First-principles data

| compound | space group | functional | result |
|---|---|---|---|
| Ba4RuCuZn2 | P-6m2 | r2SCAN+rVV10 | electric field gradient Vzz at Ru 4.46 ×10²¹ V/m²; electric field gradient asymmetry η at the ruthenium nucleus 0.00; magnitude of the Ru quadrupole coupling constant 49.6 MHz; highest pure quadrupole resonance frequency of ruthenium 14.9 MHz; electric field gradient Vzz at Cu 4.63 ×10²¹ V/m²; electric field gradient asymmetry η at the copper nucleus 0.00 |
| rhombohedral Tl4CdF6 | R-3c | r2SCAN | electric field gradient Vzz at Cd 0.186 ×10²¹ V/m²; electric field gradient asymmetry η at the cadmium nucleus 0.00; electric field gradient Vzz at F 3.85 ×10²¹ V/m²; electric field gradient asymmetry η at the fluorine nucleus 0.25 |
| K2AuBi | Cmcm | r2SCAN+rVV10 | electric field gradient Vzz at K -0.56 ×10²¹ V/m²; electric field gradient asymmetry η at the potassium nucleus 0.24; magnitude of the K quadrupole coupling constant 0.810 MHz; highest pure quadrupole resonance frequency of potassium 0.409 MHz; electric field gradient Vzz at Bi -37.2 ×10²¹ V/m²; electric field gradient asymmetry η at the bismuth nucleus 0.29 |
| hexagonal Mg3IrGa3Ge2 | P-62m | r2SCAN | electric field gradient Vzz at Mg -1.11 ×10²¹ V/m²; electric field gradient asymmetry η at the magnesium nucleus 0.12; magnitude of the Mg quadrupole coupling constant 5.32 MHz; highest pure quadrupole resonance frequency of magnesium 1.59 MHz; electric field gradient Vzz at Ga -5.61 ×10²¹ V/m²; electric field gradient asymmetry η at the gallium nucleus 0.81 |
| hexagonal Zr2ZnN | P63/mmc | r2SCAN | electric field gradient Vzz at Zr 4.22 ×10²¹ V/m²; electric field gradient asymmetry η at the zirconium nucleus 0.00; magnitude of the Zr quadrupole coupling constant 18.0 MHz; highest pure quadrupole resonance frequency of zirconium 5.39 MHz; electric field gradient Vzz at Zn -11.7 ×10²¹ V/m²; electric field gradient asymmetry η at the zinc nucleus 0.00 |
| rhombohedral LaCu3S3 | R-3 | r2SCAN | electric field gradient Vzz at La -3.84 ×10²¹ V/m²; electric field gradient asymmetry η at the lanthanum nucleus 0.00; magnitude of the La quadrupole coupling constant 19.1 MHz; highest pure quadrupole resonance frequency of lanthanum 4.10 MHz; electric field gradient Vzz at Cu 1.83 ×10²¹ V/m²; electric field gradient asymmetry η at the copper nucleus 0.12 |
| orthorhombic YAuSnSeS2 | Cmcm | r2SCAN+rVV10 | electric field gradient Vzz at Y 5.44 ×10²¹ V/m²; electric field gradient asymmetry η at the yttrium nucleus 0.14; electric field gradient Vzz at Sn 22.1 ×10²¹ V/m²; electric field gradient asymmetry η at the tin nucleus 0.18; electric field gradient Vzz at Se -16.3 ×10²¹ V/m²; electric field gradient asymmetry η at the selenium nucleus 0.33 |
| orthorhombic BaMg4Zn2 | Cmmm | r2SCAN | electric field gradient Vzz at Ba 3.67 ×10²¹ V/m²; electric field gradient asymmetry η at the barium nucleus 0.17; magnitude of the Ba quadrupole coupling constant 20.9 MHz; highest pure quadrupole resonance frequency of barium 10.5 MHz; electric field gradient Vzz at Zn -1.07 ×10²¹ V/m²; electric field gradient asymmetry η at the zinc nucleus 0.52 |
| hexagonal Ti4CuGaC2 | P-6m2 | r2SCAN | electric field gradient Vzz at Cu -4.81 ×10²¹ V/m²; electric field gradient asymmetry η at the copper nucleus 0.00; magnitude of the Cu quadrupole coupling constant 25.6 MHz; highest pure quadrupole resonance frequency of copper 12.8 MHz; electric field gradient Vzz at Ga -15.4 ×10²¹ V/m²; electric field gradient asymmetry η at the gallium nucleus 0.00 |
| monoclinic Ba6Pd2TlBr3 | C2/m | r2SCAN+rVV10 | electric field gradient Vzz at Tl -39.1 ×10²¹ V/m²; electric field gradient asymmetry η at the thallium nucleus 0.79 |
| BaBe(PO4)F | Cc | r2SCAN | electric field gradient Vzz at Ba 6.91 ×10²¹ V/m²; electric field gradient asymmetry η at the barium nucleus 0.69; magnitude of the Ba quadrupole coupling constant 39.5 MHz; highest pure quadrupole resonance frequency of barium 21.3 MHz; electric field gradient Vzz at Be 0.072 ×10²¹ V/m²; electric field gradient asymmetry η at the beryllium nucleus 0.23 |
| rhombohedral YPd4In2Ga | R-3m | r2SCAN | electric field gradient Vzz at Y -2.38 ×10²¹ V/m²; electric field gradient asymmetry η at the yttrium nucleus 0.00; electric field gradient Vzz at In 6.89 ×10²¹ V/m²; electric field gradient asymmetry η at the indium nucleus 0.00; magnitude of the In quadrupole coupling constant 129 MHz; highest pure quadrupole resonance frequency of indium 21.4 MHz |
| A15 Mo3Ir | - | r2SCAN | electric field gradient Vzz at Mo 2.86 ×10²¹ V/m²; electric field gradient asymmetry η at the molybdenum nucleus 0.00; magnitude of the Mo quadrupole coupling constant 1.52 MHz; highest pure quadrupole resonance frequency of molybdenum 0.456 MHz; electric field gradient Vzz at Ir 0.00 ×10²¹ V/m² |
| tetragonal YHgPb2 | P4/mmm | r2SCAN | electric field gradient Vzz at Y -0.30 ×10²¹ V/m²; electric field gradient asymmetry η at the yttrium nucleus 0.00; electric field gradient Vzz at Pb 50.6 ×10²¹ V/m²; electric field gradient asymmetry η at the lead nucleus 0.16 |
| monoclinic Sc2HfZn8 | C2/m | r2SCAN | electric field gradient Vzz at Sc 1.35 ×10²¹ V/m²; electric field gradient asymmetry η at the scandium nucleus 0.79; magnitude of the Sc quadrupole coupling constant 7.18 MHz; highest pure quadrupole resonance frequency of scandium 1.43 MHz; electric field gradient Vzz at Hf 17.5 ×10²¹ V/m²; electric field gradient asymmetry η at the hafnium nucleus 0.52 |
| C15H15NO4 | P-1 | r2SCAN+rVV10 | electric field gradient Vzz at N -8.49 ×10²¹ V/m²; electric field gradient asymmetry η at the nitrogen nucleus 0.19; magnitude of the N quadrupole coupling constant 4.20 MHz; highest pure quadrupole resonance frequency of nitrogen 3.35 MHz |